Calculated properties

[HSE06-D3(BJ)//r²SCAN+rVV10 with a ωB97M-V cluster correction] otherwise hydrogen-terminated Si(110) surface, reaction SiHCl3(g) → SiCl3* + H* (dissociative adsorption) at two bonded surface atoms (bare Si and bare Si), A = 1.25 nm² per surface cell (remark: r2SCAN+rVV10 missed its lab check on barriers): activation barrier (from the adsorbed state) = 0.67 eV, transition-state energy (relative to the separated reactants) = 0.19 eV, reverse barrier = 2.53 eV, overall barrier (largest rise from any state to a later one) = 0.67 eV